Computed values

crystal, space group, system, method, result, experiment
α-Ti, P63/mmc, -, CHGNet 0.3.0 (machine-learned potential), bulk modulus 82 GPa, "bulk modulus = 107 GPa (hcp, polycrystal)"
magnesium beryllium phosphide (MgBe2P2), "P-3m1, no. 164", -, r2SCAN meta-GGA, static dielectric constant 16.4, -
Sn2CSiO8, "C2, no. 5", (100)-plane biaxial strain: +2%, DFT (PBE), volume 14.6 Å³/atom, -
hafnium vanadium oxide (HfVO4), "Cmmm, no. 65", lattice parameters set to TiVO4 values, DFT (PBE), net magnetic moment 0.17 μB/atom, -
Mg2SnSiAs4, "I-4, no. 82", (110)-plane biaxial strain: -3%, PET-OMAD-S (machine-learned potential), "energy relative to the unstrained cell 12.46 meV/atom; mean in-plane stress, positive in tension -2.552 GPa", -
TaMoS3Te, "P3m1, no. 156", -, r2SCAN meta-GGA, density of states within about 0.2 eV of the Fermi level 0.454 states/eV per atom, -
yttrium scandium gallium nitride (Y2ScGaN4), "P2/m, no. 10", -, GW (G0W0@PBE), theoretical band gap 1.06 eV, -
Cd2SSe, "P3m1, no. 156", at 0.5 GPa, Stillinger-Weber (force field), lowest optical phonon at the zone centre (negative if imaginary) 85.10 cm⁻¹, -
CoNiAl2, P21, -2% uniaxial strain along [100], DFT (PBEsol), theoretical band gap 0.00 eV, -
CsCl-type sodium chloride, -, -, DFT (PBE), static dielectric constant 20.9, "NaCl (halite, Fm-3m): static permittivity = 5.9 (at 1 MHz)"
BiSbS3, Pmc21, -, HSE06@PBE, theoretical smallest direct gap 1.937 eV, -
312 MAX phase Ti3C2Ge, -, (0001)-plane biaxial strain: -0.75%, MACE-MPA-0 (machine-learned potential), volume 12.2 Å³/atom, -